1. LiLaIn3Ga3 (No. 115): GGA-PBE (remark: doubtful: it includes the strain energy of another functional's geometry) ΔE_mix vs. P4/mmm LiLaIn6 and P4/mmm LiLaGa6 15.5 meV per atom